Simulation summary

At the PBEsol level, magnesium interstitial migration in theta-Al$_2$O$_3$ (path: the lowest for long-range travel along one line, charge +2) (remark: a rival form or path lies close; not checked against measurements) shows a migration volume ΔV$_m$ = ∂E$_m$/∂P of 1.7 Å³, a slope of migration energy vs. tensile biaxial strain in the (001) plane of -72 meV/% and a change in migration barrier per unit tensile strain, uniaxial stress along [100] of -13 meV/%.
According to PBEsol, germanium interstitial migration in InP (path: the lowest for long-range travel, charge +2) (remark: the same calculation in r2SCAN missed its lab check) has a migration volume ΔV$_m$ = ∂E$_m$/∂P of 2.9 Å³, a slope of migration energy vs. tensile biaxial strain in the (001) plane of -11 meV/%, a smallest signed change in migration barrier per unit tensile strain over all orientations, uniaxial stress along [110] of -31 meV/% and a largest (most positive) strain coefficient of the migration energy among orientations, under uniaxial tension along [110] of 20 meV/%.
According to r²SCAN, titanium interstitial migration in CuAu-I ordered In$_{0.5}$Ga$_{0.5}$As (an ordered alloy, path: the lowest for long-range travel within one plane, charge +2) (remark: a rival form or path lies close; not checked against measurements) has a migration volume ΔV$_m$ = ∂E$_m$/∂P of 12.2 Å³, a slope of migration energy vs. tensile biaxial strain in the (001) plane of -30 meV/%, a min. dE_m/dε over orientations (uniaxial stress ∥ [100], tetragonal cell, tensile ε > 0) of -19 meV/% and a max. dE_m/dε over orientations (uniaxial stress ∥ [100], tetragonal cell, tensile ε > 0) of -11 meV/%.
At the PBEsol level, Sn migration by the vacancy mechanism in diamond cubic Si [Fd-3m] (path: the lowest for long-range travel, on Si's site, paired with a vacancy of Si, charge -1) (remark: the same calculation in r2SCAN missed its lab check) shows a migration volume ΔV$_m$ = ∂E$_m$/∂P of -4.6 Å³, a rate of change of the diffusion barrier with equibiaxial tensile strain in the (001) plane, lowest value over orientations of -34 meV/%, a strain derivative of the migration barrier for biaxial strain in the (001) plane (tensile positive), maximum over orientations of 125 meV/%, a smallest signed change in migration barrier per unit tensile strain over all orientations, uniaxial stress along [110] of -61 meV/% and a largest (most positive) strain coefficient of the migration energy among orientations, under uniaxial tension along [110] of 111 meV/%.
At the RPBE level, nitrogen interstitial migration in rock-salt TiC [Fm-3m] (path: the lowest for long-range travel) (remark: a rival form or path lies close; not checked against measurements) shows a migration volume ΔV$_m$ = ∂E$_m$/∂P of 1.9 Å³, a rate of change of the diffusion barrier with equibiaxial tensile strain in the (001) plane, lowest value over orientations of -49 meV/%, a strain derivative of the migration barrier for biaxial strain in the (001) plane (tensile positive), maximum over orientations of -30 meV/%, a smallest signed change in migration barrier per unit tensile strain over all orientations, uniaxial stress along [100] of -27 meV/% and a largest (most positive) strain coefficient of the migration energy among orientations, under uniaxial tension along [100] of -12 meV/%.
At the RPBE level, carbon interstitial migration in Nb (path: the lowest for long-range travel) (remark: an unconfirmed saddle; the same calculation in PBEsol missed its lab check) shows a migration volume ΔV$_m$ = ∂E$_m$/∂P of 1.1 Å³, a rate of change of the diffusion barrier with equibiaxial tensile strain in the (110) plane, lowest value over orientations of -37 meV/%, a strain derivative of the migration barrier for biaxial strain in the (110) plane (tensile positive), maximum over orientations of 56 meV/%, a smallest signed change in migration barrier per unit tensile strain over all orientations, uniaxial stress along [100] of -37 meV/% and a largest (most positive) strain coefficient of the migration energy among orientations, under uniaxial tension along [100] of 64 meV/%.
According to HSE06, sulfur interstitial migration in 4H-SiC (path: the lowest for long-range travel within one plane, charge 0) (remark: a rival form or path lies close; not checked against measurements) has a migration volume ΔV$_m$ = ∂E$_m$/∂P of 0.7 Å³, a slope of migration energy vs. tensile biaxial strain in the (001) plane of -7 meV/%, a smallest signed change in migration barrier per unit tensile strain over all orientations, uniaxial stress along [100] of -6 meV/% and a largest (most positive) strain coefficient of the migration energy among orientations, under uniaxial tension along [100] of 3 meV/%.
According to DD-r2SCAN, phosphorus interstitial migration in beta-Si$_3$N$_4$ (path: the lowest for long-range travel along one line, charge +1) (remark: a rival form or path lies close; not checked against measurements) has a migration volume ΔV$_m$ = ∂E$_m$/∂P of -0.1 Å³, a slope of migration energy vs. tensile biaxial strain in the (001) plane of -22 meV/%, a smallest signed change in migration barrier per unit tensile strain over all orientations, uniaxial stress along [100] of -56 meV/% and a largest (most positive) strain coefficient of the migration energy among orientations, under uniaxial tension along [100] of 34 meV/%.
At the PBEsol level, silicon interstitial migration in cubic diamond (C) (path: the lowest for long-range travel, charge 0) (remark: a change of spin could lower the barrier; the same calculation in r2SCAN missed its lab check) shows a migration volume ΔV$_m$ = ∂E$_m$/∂P of -1.4 Å³, a rate of change of the diffusion barrier with equibiaxial tensile strain in the (001) plane, lowest value over orientations of 32 meV/%, a strain derivative of the migration barrier for biaxial strain in the (001) plane (tensile positive), maximum over orientations of 122 meV/%, a smallest signed change in migration barrier per unit tensile strain over all orientations, uniaxial stress along [110] of -244 meV/% and a largest (most positive) strain coefficient of the migration energy among orientations, under uniaxial tension along [110] of 299 meV/%.
At the PBEsol level, boron interstitial migration in c-In$_2$O$_3$ (path: the lowest for long-range travel, charge +3) (remark: a rival form or path lies close; not checked against measurements) shows a migration volume ΔV$_m$ = ∂E$_m$/∂P of -2.1 Å³, a rate of change of the diffusion barrier with equibiaxial tensile strain in the (001) plane, lowest value over orientations of -71 meV/%, a strain derivative of the migration barrier for biaxial strain in the (001) plane (tensile positive), maximum over orientations of 82 meV/%, a smallest signed change in migration barrier per unit tensile strain over all orientations, uniaxial stress along [110] of -45 meV/% and a largest (most positive) strain coefficient of the migration energy among orientations, under uniaxial tension along [110] of 101 meV/%.
According to HSE06, silicon interstitial migration in monoclinic ordered Hf$_{0.5}$Zr$_{0.5}$O$_2$ [Pc] (an ordered alloy, path: the lowest for long-range travel along one line, charge +4) (remark: a rival form or path lies close; not checked against measurements) has a migration volume ΔV$_m$ = ∂E$_m$/∂P of -2.7 Å³, a slope of migration energy vs. tensile biaxial strain in the (001) plane of 140 meV/% and a change in migration barrier per unit tensile strain, uniaxial stress along [100] of 82 meV/%.
According to RPBE, ruthenium vacancy ($\mathrm{Va_{Ru}}$) diffusion in Ru (path: a nearest-neighbour hop in the basal plane) (remark: the same calculation in PBEsol missed its lab check) has a migration volume ΔV$_m$ = ∂E$_m$/∂P of 3.0 Å³, a slope of migration energy vs. tensile biaxial strain in the (001) plane of -71 meV/%, a smallest signed change in migration barrier per unit tensile strain over all orientations, uniaxial stress along [100] of -53 meV/% and a largest (most positive) strain coefficient of the migration energy among orientations, under uniaxial tension along [100] of 27 meV/%.
According to PBEsol, the zirconium–vacancy pair moving on the gallium sublattice in GaAs (path: the lowest for long-range travel, charge -2) (remark: a rival form or path lies close; the same calculation in r2SCAN missed its lab check) has a migration volume ΔV$_m$ = ∂E$_m$/∂P of 7.9 Å³, a rate of change of the diffusion barrier with equibiaxial tensile strain in the (001) plane, lowest value over orientations of -76 meV/%, a strain derivative of the migration barrier for biaxial strain in the (001) plane (tensile positive), maximum over orientations of 0 meV/%, a smallest signed change in migration barrier per unit tensile strain over all orientations, uniaxial stress along [110] of -50 meV/% and a largest (most positive) strain coefficient of the migration energy among orientations, under uniaxial tension along [110] of 29 meV/%.
At the r²SCAN level, tungsten interstitial migration in c-BN (path: the lowest for long-range travel, charge +2) (remark: a rival form or path lies close; not checked against measurements) shows a migration volume ΔV$_m$ = ∂E$_m$/∂P of -2.0 Å³, a rate of change of the diffusion barrier with equibiaxial tensile strain in the (001) plane, lowest value over orientations of 43 meV/%, a strain derivative of the migration barrier for biaxial strain in the (001) plane (tensile positive), maximum over orientations of 94 meV/%, a smallest signed change in migration barrier per unit tensile strain over all orientations, uniaxial stress along [110] of -21 meV/% and a largest (most positive) strain coefficient of the migration energy among orientations, under uniaxial tension along [110] of 93 meV/%.
At the PBEsol level, Nb migration by the vacancy mechanism in Rh [Fm-3m] (path: the lowest for long-range travel, on Rh's site, paired with a vacancy of Rh) (remark: a rival form or path lies close; this method missed its lab check) shows a migration volume ΔV$_m$ = ∂E$_m$/∂P of 2.8 Å³, a rate of change of the diffusion barrier with equibiaxial tensile strain in the (111) plane, lowest value over orientations of -99 meV/%, a strain derivative of the migration barrier for biaxial strain in the (111) plane (tensile positive), maximum over orientations of -55 meV/%, a smallest signed change in migration barrier per unit tensile strain over all orientations, uniaxial stress along [100] of -141 meV/% and a largest (most positive) strain coefficient of the migration energy among orientations, under uniaxial tension along [100] of 55 meV/%.
At the RPBE level, the zirconium–vacancy pair moving on the gold sublattice in Au (path: the lowest for long-range travel) (remark: the same calculation in PBEsol missed its lab check) shows a migration volume ΔV$_m$ = ∂E$_m$/∂P of 2.6 Å³, a rate of change of the diffusion barrier with equibiaxial tensile strain in the (111) plane, lowest value over orientations of -22 meV/%, a strain derivative of the migration barrier for biaxial strain in the (111) plane (tensile positive), maximum over orientations of -1 meV/%, a smallest signed change in migration barrier per unit tensile strain over all orientations, uniaxial stress along [100] of -63 meV/% and a largest (most positive) strain coefficient of the migration energy among orientations, under uniaxial tension along [100] of 29 meV/%.
According to PBEsol, silver vacancy ($\mathrm{Va_{Ag}}$) diffusion in Ag (path: a nearest-neighbour hop) (remark: this method missed its lab check) has a migration volume ΔV$_m$ = ∂E$_m$/∂P of 2.8 Å³, a rate of change of the diffusion barrier with equibiaxial tensile strain in the (111) plane, lowest value over orientations of -28 meV/%, a strain derivative of the migration barrier for biaxial strain in the (111) plane (tensile positive), maximum over orientations of -18 meV/%, a smallest signed change in migration barrier per unit tensile strain over all orientations, uniaxial stress along [100] of -55 meV/% and a largest (most positive) strain coefficient of the migration energy among orientations, under uniaxial tension along [100] of 23 meV/%.
At the r²SCAN level, In migration by the vacancy mechanism in wurtzite ZnO [P63mc] (path: the lowest for long-range travel within one plane, on Zn's site, paired with a vacancy of Zn, charge -1) (remark: a rival form or path lies close; not checked against measurements) shows a migration volume ΔV$_m$ = ∂E$_m$/∂P of 2.2 Å³, a slope of migration energy vs. tensile biaxial strain in the (001) plane of 45 meV/%, a smallest signed change in migration barrier per unit tensile strain over all orientations, uniaxial stress along [100] of 8 meV/% and a largest (most positive) strain coefficient of the migration energy among orientations, under uniaxial tension along [100] of 14 meV/%.
At the r²SCAN level, Ta migration by the interstitial mechanism in wurtzite GaN [P63mc] (path: the lowest for long-range travel within one plane, charge +2) (remark: a rival form or path lies close; not checked against measurements) shows a migration volume ΔV$_m$ = ∂E$_m$/∂P of 2.1 Å³.
At the HSE06 level, gallium interstitial migration in rutile GeO$_2$ [P4$_2$/mnm] (path: the lowest for long-range travel along one line, charge +3) (remark: a rival form or path lies close; not checked against measurements) shows a migration volume ΔV$_m$ = ∂E$_m$/∂P of -0.3 Å³, a slope of migration energy vs. tensile biaxial strain in the (001) plane of -92 meV/% and a change in migration barrier per unit tensile strain, uniaxial stress along [100] of -25 meV/%.
At the PBEsol level, W migration by the interstitial mechanism in diamond-cubic Ge [Fd-3m] (path: the lowest for long-range travel, charge 0) (remark: a change of spin could lower the barrier; a rival form or path lies close; the same calculation in r2SCAN missed its lab check) shows a migration volume ΔV$_m$ = ∂E$_m$/∂P of 18.7 Å³, a rate of change of the diffusion barrier with equibiaxial tensile strain in the (001) plane, lowest value over orientations of -93 meV/%, a strain derivative of the migration barrier for biaxial strain in the (001) plane (tensile positive), maximum over orientations of -92 meV/%, a smallest signed change in migration barrier per unit tensile strain over all orientations, uniaxial stress along [110] of -79 meV/% and a largest (most positive) strain coefficient of the migration energy among orientations, under uniaxial tension along [110] of -10 meV/%.
According to PBEsol, the copper–vacancy pair moving on the iridium sublattice in Ir (path: the lowest for long-range travel) (remark: a rival form or path lies close; this method missed its lab check) has a migration volume ΔV$_m$ = ∂E$_m$/∂P of 2.1 Å³, a rate of change of the diffusion barrier with equibiaxial tensile strain in the (111) plane, lowest value over orientations of -122 meV/%, a strain derivative of the migration barrier for biaxial strain in the (111) plane (tensile positive), maximum over orientations of -51 meV/%, a smallest signed change in migration barrier per unit tensile strain over all orientations, uniaxial stress along [100] of -142 meV/% and a largest (most positive) strain coefficient of the migration energy among orientations, under uniaxial tension along [100] of 39 meV/%.
According to r²SCAN, H migration by the interstitial mechanism in MgO [Fm-3m] (path: the lowest for long-range travel, charge +1) (remark: a rival form or path lies close; not checked against measurements) has a migration volume ΔV$_m$ = ∂E$_m$/∂P of -0.5 Å³, a rate of change of the diffusion barrier with equibiaxial tensile strain in the (001) plane, lowest value over orientations of -24 meV/%, a strain derivative of the migration barrier for biaxial strain in the (001) plane (tensile positive), maximum over orientations of 22 meV/%, a smallest signed change in migration barrier per unit tensile strain over all orientations, uniaxial stress along [110] of -83 meV/% and a largest (most positive) strain coefficient of the migration energy among orientations, under uniaxial tension along [110] of 61 meV/%.
At the HSE06 level, chlorine interstitial migration in β-Ga$_2$O$_3$ (path: the lowest for long-range travel along one line, charge -1) (remark: a rival form or path lies close; not checked against measurements) shows a migration volume ΔV$_m$ = ∂E$_m$/∂P of 0.0 Å³, a slope of migration energy vs. tensile biaxial strain in the (001) plane of -14 meV/% and a change in migration barrier per unit tensile strain, uniaxial stress along [100] of 27 meV/%.
At the RPBE level, carbon interstitial migration in Mo (path: the lowest for long-range travel) (remark: the same calculation in PBEsol missed its lab check) shows a migration volume ΔV$_m$ = ∂E$_m$/∂P of 1.1 Å³, a rate of change of the diffusion barrier with equibiaxial tensile strain in the (110) plane, lowest value over orientations of -61 meV/%, a strain derivative of the migration barrier for biaxial strain in the (110) plane (tensile positive), maximum over orientations of 62 meV/%, a smallest signed change in migration barrier per unit tensile strain over all orientations, uniaxial stress along [100] of -63 meV/% and a largest (most positive) strain coefficient of the migration energy among orientations, under uniaxial tension along [100] of 99 meV/%.
According to PBEsol, titanium interstitial migration in sinoite (Si$_2$N$_2$O) (path: the lowest for long-range travel along one line, charge +2) (remark: a rival form or path lies close; not checked against measurements) has a migration volume ΔV$_m$ = ∂E$_m$/∂P of 7.9 Å³.
According to PBEsol, zirconium interstitial migration in monoclinic HfO$_2$ [P2$_1$/c] (path: the lowest for long-range travel along one line, charge +2) (remark: a rival form or path lies close; not checked against measurements) has a migration volume ΔV$_m$ = ∂E$_m$/∂P of 10.7 Å³, a slope of migration energy vs. tensile biaxial strain in the (001) plane of -96 meV/% and a change in migration barrier per unit tensile strain, uniaxial stress along [100] of -28 meV/%.
At the PBEsol level, arsenic interstitial migration in cubic Y$_2$O$_3$ [Ia-3] (path: the lowest for long-range travel, charge -1) (remark: a rival form or path lies close; not checked against measurements) shows a migration volume ΔV$_m$ = ∂E$_m$/∂P of -1.4 Å³, a rate of change of the diffusion barrier with equibiaxial tensile strain in the (001) plane, lowest value over orientations of -101 meV/%, a strain derivative of the migration barrier for biaxial strain in the (001) plane (tensile positive), maximum over orientations of 77 meV/%, a smallest signed change in migration barrier per unit tensile strain over all orientations, uniaxial stress along [110] of -85 meV/% and a largest (most positive) strain coefficient of the migration energy among orientations, under uniaxial tension along [110] of 86 meV/%.
At the r²SCAN level, the beryllium–vacancy pair moving on the aluminum sublattice in AlN (path: the lowest for long-range travel within one plane, charge -4) (remark: the pair may not be bound; a rival form or path lies close; not checked against measurements) shows a migration volume ΔV$_m$ = ∂E$_m$/∂P of 0.0 Å³, a slope of migration energy vs. tensile biaxial strain in the (001) plane of -12 meV/%, a smallest signed change in migration barrier per unit tensile strain over all orientations, uniaxial stress along [100] of -68 meV/% and a largest (most positive) strain coefficient of the migration energy among orientations, under uniaxial tension along [100] of 38 meV/%.
According to RPBE, Ru migration by the vacancy mechanism in Al [Fm-3m] (path: the lowest for long-range travel, on Al's site, paired with a vacancy of Al) (remark: a rival form or path lies close; the same calculation in PBEsol missed its lab check) has a migration volume ΔV$_m$ = ∂E$_m$/∂P of 11.2 Å³, a rate of change of the diffusion barrier with equibiaxial tensile strain in the (111) plane, lowest value over orientations of -63 meV/%, a strain derivative of the migration barrier for biaxial strain in the (111) plane (tensile positive), maximum over orientations of -51 meV/%, a smallest signed change in migration barrier per unit tensile strain over all orientations, uniaxial stress along [100] of -33 meV/% and a largest (most positive) strain coefficient of the migration energy among orientations, under uniaxial tension along [100] of -7 meV/%.
According to PBEsol, the carbon–vacancy pair moving on the oxygen sublattice in hexagonal La$_2$O$_3$ (path: the lowest for long-range travel within one plane, charge 0) (remark: a rival form or path lies close; not checked against measurements) has a migration volume ΔV$_m$ = ∂E$_m$/∂P of -3.8 Å³, a slope of migration energy vs. tensile biaxial strain in the (001) plane of 23 meV/%, a smallest signed change in migration barrier per unit tensile strain over all orientations, uniaxial stress along [100] of -4 meV/% and a largest (most positive) strain coefficient of the migration energy among orientations, under uniaxial tension along [100] of 21 meV/%.
At the HSE06 level, tin interstitial migration in cubic Cu$_2$O [Pn-3m] (path: the lowest for long-range travel, charge +2) (remark: a rival form or path lies close; not checked against measurements) shows a migration volume ΔV$_m$ = ∂E$_m$/∂P of -10.1 Å³, a rate of change of the diffusion barrier with equibiaxial tensile strain in the (001) plane, lowest value over orientations of -29 meV/%, a strain derivative of the migration barrier for biaxial strain in the (001) plane (tensile positive), maximum over orientations of 50 meV/%, a smallest signed change in migration barrier per unit tensile strain over all orientations, uniaxial stress along [110] of -46 meV/% and a largest (most positive) strain coefficient of the migration energy among orientations, under uniaxial tension along [110] of 26 meV/%.